Within r2SCAN molecular dynamics, the recoil ejection of SiCl from the surface of Cl-terminated Si(100)-(2×1) (one Cl per dimer atom) (SiCl as a whole, 9.442 eV at 25° off the outward normal, random open azimuth, 3 Si-Si bonds to substrate, Si 1.94 Å below the highest atom, lateral cell 1.18 nm², T 0 K, one MD run) is found to have a spin magnetic moment within the atom-centered spheres of the SiCl at 145.93 fs into the trajectory of 0.29 μB, a spin magnetic moment within the atom-centered spheres of the SiCl at 179.79 fs into the trajectory of 0.24 μB, a spin magnetic moment within the atom-centered spheres of the SiCl at 214.77 fs into the trajectory of 0.31 μB, a spin magnetic moment within the atom-centered spheres of the SiCl at 253.08 fs into the trajectory of 0.27 μB and a spin magnetic moment within the atom-centered spheres of the SiCl at 292.35 fs into the trajectory of 0.30 μB.